First-principles data

* [1-10] asymmetric tilt Σ3 (33-1)/(1 1 13) GB of Si (diamond structure): PBEsol (remark: not checked against measurements; may not be converged) work of separation 2.56 J/m²
* reaction Ni(tmeda)(CH3)Cl* + H* → Ni(tmeda)Cl* + CH4* on Al/Ni-terminated NiAl(110), tmeda: tetramethylethylenediamine: r²SCAN+rVV10//rev-vdW-DF2 (remark: the same calculation in rev-vdW-DF2 missed its lab check; a bond is so stretched that an adsorbate may be little more than its pieces; a lower minimum lies just before the saddle) activation barrier from the separately adsorbed reactants 0.11 eV
* 4H-SiC [P63mc], Be on C's site, on the quasi-cubic site of C, net spin 0 μB at charge +2 and 1 μB at charge +1, in a metastable form at charge +1: HSE06 (remark: it has rearranged away from the named sites; one charge is never the lowest (negative U); such values missed their lab check) relaxation energy (charge +2, from the geometry of charge +1) 0.51 eV, Huang Rhys factor (charge +2, from the geometry of charge +1) 11, effective phonon energy (charge +2, along the +2/+1 configuration coordinate) 39 meV, relaxation energy (charge +1, from the geometry of charge +2) 0.49 eV, Huang Rhys factor (charge +1, from the geometry of charge +2) 11, effective phonon energy (charge +1, along the +2/+1 configuration coordinate) 38 meV
* gaseous TeHBr⁻, doublet, anion of: bromohydridotellurium: ωB97X-D3(BJ) zero-point energy 0.165 eV
* the intermediate in the aqueous cleavage of the In-O bond of InF2(H2O)-OIn(OH)2(H2O) (a cluster model of In2O3) by F⁻, 3 further explicit waters, etchant at 1 mol/L, a path on which the metal first binds the new group; at this point: with the bond whole and a new group other than water on the metal: B3LYP-D4/C-PCM In-O distance (bond to the leaving group) 2.171 Å
* bare 2×1-reconstructed diamond(100), dimers symmetric, following hydrogen adsorption to 11.9 × 10¹⁴ cm⁻², surface area of 1.01 nm² per cell: r²SCAN+rVV10 (remark: r2SCAN+rVV10's magnetism here may be an artefact) mean Bader charge before the modification (surface C bonded to 1 H of the added atoms) -0.04 e, mean Bader charge after the modification (surface C bonded to 1 H of the added atoms) 0.02 e, mean length of the intact back bonds to C before the modification (surface C bonded to 1 H of the added atoms) 1.469 Å, mean length of the intact back bonds to C after the modification (surface C bonded to 1 H of the added atoms) 1.563 Å
* gas-phase dissociative ionization e⁻ + phenol → C6H5O (SMILES Oc1[c]cccc1) + H⁺ + 2 e⁻: ωB97M-V//ωB97X-D3(BJ) thermochemical threshold energy at 0 K 18.28 eV
* elementary step cyclo[CCHCHCHCH]* ⟶ CHCHCHCCH* on the Si-terminated (111) facet of NiSi<sub>2</sub>: rev-vdW-DF2 C-C distance in the transition state (breaking bond) 2.33 Å, magnitude of the transition state's imaginary frequency (rigid slab) 438 cm-1, net Bader charge on the adsorbate in the transition state -1.86 e, zero-point correction to the forward barrier -0.09 eV
* P + Mo system (two neutral atoms in free space), lowest-energy electronic solution found, head-on encounter, energy as E<sub>CM</sub>: scalar-relativistic Hartree-Fock (remark: not checked against measurements) distance of closest approach (at 1 eV) 1.969 Å, distance of closest approach (at 3 eV) 1.804 Å, distance of closest approach (at 10 eV) 1.558 Å, distance of closest approach (at 30 eV) 1.312 Å, distance of closest approach (at 100 eV) 1.030 Å, distance of closest approach (at 300 eV) 0.778 Å
* amorphous In-Ga-Zn oxide (In:Ga:Zn = 4:2:3), In atom (bonded to 6 O; 2.72 Å from the defect) at an O vacancy holding one H (charge -1; as H on metal; the missing O was bonded to 1 In, 1 Ga and 2 Zn; nearest metals In at 1.4 Å, In at 2.1 Å, In at 2.1 Å, Zn at 3.0 Å and Ga at 3.4 Å): r2SCAN (remark: such values missed their lab check, which had only other elements; a learned potential made the glass; metals trap two of the electrons, and in HSE06 such forms are almost never as stable as charge +1; the sign means little, as η is near 1) quadrupole coupling C_Q of ¹¹⁵In -141 MHz, field-gradient asymmetry η 0.93
* H-covered Si(001)-2×1, reaction SiH3(g) + H* → SiH4(g) (abstraction by a radical) at a surface Ge atom next to Ge, A = 2.36 nm² per surface cell: RPBE//r²SCAN+rVV10 (remark: r2SCAN+rVV10 missed its lab check on barriers) activation barrier (from the adsorbed state) 0.07 eV, transition-state energy (relative to the separated reactants) 0.26 eV, reverse barrier (from the adsorbed products) 0.94 eV, overall barrier (largest rise from any state to a later one, desorption included) 0.26 eV
* fluorine substituting for oxygen in amorphous indium gallium zinc oxide (In:Ga:Zn = 3:1:1): HSE06 (relaxed in HSE06) (remark: a learned potential made the glass; not checked against measurements; the sites that gave a value needn't be typical) standard deviation over sites of the reaction energy of filling the O vacancy (from ½F2, charge 0 when empty and +1 when filled, Fermi level at the conduction band minimum) 0.54 eV, standard deviation over sites of the reaction energy of filling the O vacancy (from ½F2, charge +2 when empty and +1 when filled, Fermi level at the conduction band minimum) 0.53 eV
* bare (100) face of TiN, surface Ti atom (bonded to 5 N, and to C of the adsorbate; 0.1 Å below the adsorbate-free surface's top heavy atom; one of 2 alike) beside intact adsorbed CoCp(CO)2, at a coverage of 0.86/nm²: r²SCAN+rVV10 (remark: partly dissociated, with a bond stretched by over 18%) shortest bond length Ti-N 2.05 Å, longest bond length Ti-N 2.16 Å, bond length Ti-C (to the adsorbate) 2.51 Å
* the reaction cyclo[CH2CH2CH2CHCHCH]* → chd* + H* on Ni(111), chd: 1,3-cyclohexadiene: rev-vdW-DF2 (remark: not checked against measurements) reaction energy (each species adsorbed separately) -0.10 eV
* HNMe2 adsorbed on bare β-Si3N4(0001), coverage 0.67 per nm², intact: HSE06-D3//r²SCAN+rVV10 (remark: not checked against measurements; the surface is metastable, as it has a lower form) adsorption energy (negative if bound) -3.07 eV
* the gas-phase dissociative electron attachment e⁻ + HiPr-amd → (CH3)2CHNC(CH3)NH + iPr⁻, parent molecule: N,N'-diisopropylacetamidine: PBE0-D3(BJ)//ωB97X-D3(BJ) (remark: not checked against measurements) thermochemical threshold energy at 0 K 3.66 eV